{"formula": "Mn2V5O8", "sg": "C2", "xc": "r²SCAN+U", "maximum local moment m_max [μB]": 3.84, "magnetization [T]": 0.00, "lowest energy among non-FM spin configurations, referenced to FM [meV per magnetic atom]": -215}